DFT results

According to r2SCAN+rVV10, Ce-doped tetragonal Hf0.5Zr0.5O2 (P42/nmc) with 12.5% of the cation sites substituted (epitaxially strained to the (001) plane of the polar phase at 0% biaxial strain, in its own lowest-energy orientation, single Hf14Zr14Ce4O64 SQS) has a mean bond length at O sites of 2.160 angstrom.